Computed values

Q: What does r2SCAN meta-GGA give for antipolar orthorhombic (Pbca) HfO2 with La on 12.5% of the cation sites and compensating vacancies on 3.12% of the O sites, with the dopants clustered on neighbouring sites (stress-free, Hf28La4O62 cell) (remark: not checked against measurements)?
A: The smallest pseudocubic lattice constant is 5.080 Å, the pseudocubic lattice parameter b_pc, with a_pc ≤ b_pc ≤ c_pc is 5.168 Å and the long-axis lattice parameter of the pseudocubic cell is 5.278 Å.

Task: estimate the DFT-LDA result for vacancy-compensated La-doped HfO2 in the antipolar Pbca structure, 6.25% La on cation sites, 1.56% V_O on O sites (clamped to the polar phase's (111) plane at -2% biaxial strain, in its own lowest orientation, one quasi-random Hf30La2O63 cell) (remark: not checked against measurements).
Answer: smallest pseudocubic lattice constant 4.940 Å, pseudocubic lattice parameter b_pc, with a_pc ≤ b_pc ≤ c_pc 5.003 Å and long-axis lattice parameter of the pseudocubic cell 5.169 Å

Task: estimate the DFT-LDA result for HfO2:Lu (6.25 cat%) in the monoclinic P21/c phase with compensating V_O on 1.56% of sites (clamped to the polar phase's (001) plane at -2% biaxial strain, in its own lowest orientation, one quasi-random Hf30Lu2O63 cell) (remark: not checked against measurements).
Answer: smallest pseudocubic lattice constant 4.888 Å, pseudocubic lattice parameter b_pc, with a_pc ≤ b_pc ≤ c_pc 5.085 Å and long-axis lattice parameter of the pseudocubic cell 5.311 Å

Q: What does r2SCAN meta-GGA give for t-phase ZrO2 (space group P42/nmc) with 3.12 cation% Si and 3.12 cation% Ce (stress-free, one quasi-random Zr30SiCeO64 cell) (remark: not checked against measurements)?
A: The smallest pseudocubic lattice constant is 5.095 Å, the pseudocubic lattice parameter b_pc, with a_pc ≤ b_pc ≤ c_pc is 5.097 Å and the long-axis lattice parameter of the pseudocubic cell is 5.229 Å.

Task: estimate the HSE06 hybrid DFT result for HfO2:Ho (6.25 cat%) in the monoclinic P21/c phase with compensating V_O on 1.56% of sites (stress-free, one quasi-random Hf30Ho2O63 cell) (remark: not checked against measurements).
Answer: smallest pseudocubic lattice constant 5.160 Å, pseudocubic lattice parameter b_pc, with a_pc ≤ b_pc ≤ c_pc 5.185 Å and long-axis lattice parameter of the pseudocubic cell 5.324 Å

Q: What does GGA-PBEsol give for vacancy-compensated Sr-doped Hf0.5Zr0.5O2 in the antipolar Pbca structure, 6.25% Sr on cation sites, 3.12% V_O on O sites (clamped to the polar phase's (001) plane at +2% biaxial strain, in its own lowest orientation, one quasi-random Hf15Zr15Sr2O62 cell) (remark: not checked against measurements)?
A: The smallest pseudocubic lattice constant is 4.948 Å, the pseudocubic lattice parameter b_pc, with a_pc ≤ b_pc ≤ c_pc is 5.141 Å and the long-axis lattice parameter of the pseudocubic cell is 5.371 Å.

Q: What does r2SCAN meta-GGA give for polar orthorhombic (Pca21) HfO2 with Nd on 6.25% of the cation sites and compensating vacancies on 1.56% of the O sites (clamped to the polar phase's (001) plane at 0% biaxial strain, in its own lowest orientation, one quasi-random Hf30Nd2O63 cell) (remark: not checked against measurements)?
A: The smallest pseudocubic lattice constant is 5.054 Å, the pseudocubic lattice parameter b_pc, with a_pc ≤ b_pc ≤ c_pc is 5.099 Å and the long-axis lattice parameter of the pseudocubic cell is 5.275 Å.

Q: What does r2SCAN+rVV10 give for antipolar orthorhombic (Pbca) Hf0.5Zr0.5O2 with Ba on 3.12% of the cation sites and compensating vacancies on 1.56% of the O sites (clamped to the polar phase's (001) plane at -2% biaxial strain, in its own lowest orientation, one quasi-random Zr16Hf15BaO63 cell) (remark: not checked against measurements)?
A: The smallest pseudocubic lattice constant is 4.942 Å, the pseudocubic lattice parameter b_pc, with a_pc ≤ b_pc ≤ c_pc is 5.167 Å and the long-axis lattice parameter of the pseudocubic cell is 5.272 Å.